Calculated properties

BaZnIn6 (#123), neutral hydrogen interstitial, 32-atom cell | r2SCAN+D3(BJ)-ATM | density of states N(E) averaged over approximately EF ± 0.4 eV: 0.268 states/eV per atom